Calculated properties

crystal & space group & case & functional & result \\
\hline
PdGeS & Pca21 & (010) surface & r2SCAN & IP 5.79 eV \\
BeGeIn$_2$N$_4$ & Pmn2$_1$ & - & HSE06 & calculated band gap E$_g$ 2.14 eV \\
NiAs-type IrSn & - & - & r2SCAN & majority-minus-minority spin polarisation of the current 0.00 %; minimum plasma energy ħω_p over all directions 5.32 eV; max. eigenvalue of the ω$_p$ tensor 6.91 eV; resistivity–mean free path product 11.3 10⁻¹⁶ Ω m²; ρλ along the best axis 10.1 10⁻¹⁶ Ω m²; resistivity–mean free path product along the least favorable axis 14.9 10⁻¹⁶ Ω m² \\
Bi$_3$LaTe$_6$ & P2$_1$/m & - & r2SCAN+rVV10 & density 7.11 g/cc; energy above the lowest-energy combination of other phases 27 meV atom⁻¹; cohesive energy 3.31 eV per atom \\